| Formula | Method | Result |
|---|---|---|
| CH2CH2CHC* → CHCH2CHC* + H* on Ir(211) | rev-vdW-DF2 | C-H separation at the saddle point for the dissociating bond 1.53 Å; transition-state imaginary-mode wavenumber with immobile slab atoms, sign dropped 734 cm-1; net QTAIM charge on the adsorbate in the transition state -0.42 e; change in forward activation energy on including zero-point energy -0.12 eV |
| CH2C(O)CHC(CH2)O* → CH2C(O)CHC(CH)O* + H* on Ru(0001) | rev-vdW-DF2 | C-H separation at the saddle point for the dissociating bond 1.65 Å; transition-state imaginary-mode wavenumber with immobile slab atoms, sign dropped 831 cm-1; net QTAIM charge on the adsorbate in the transition state -1.30 e; change in forward activation energy on including zero-point energy -0.19 eV |
| Langmuir–Hinshelwood step cyclo[CCHCH(O)CHCHCH](a) + O(a) → cyclo[CCCH(O)CHCHCH](a) + OH(a) over Mo(110) | rev-vdW-DF2 | C-H separation at the saddle point for the dissociating bond 1.58 Å; hydrogen-oxygen distance in the activated complex (bond being formed) 1.17 Å; transition-state imaginary-mode wavenumber with immobile slab atoms, sign dropped 1189 cm-1; net QTAIM charge on the adsorbate in the transition state -2.61 e; change in forward activation energy on including zero-point energy -0.14 eV |
| reaction Rh(CH2CHCHCH2)(Cp)* → Rh(cyclo[CCHCHCHCH])(CH2CHCHCH2)* + H* on Rh(211) | rev-vdW-DF2 | C-H separation at the saddle point for the dissociating bond 1.64 Å; transition-state imaginary-mode wavenumber with immobile slab atoms, sign dropped 800 cm-1; net QTAIM charge on the adsorbate in the transition state -0.28 e; change in forward activation energy on including zero-point energy -0.12 eV |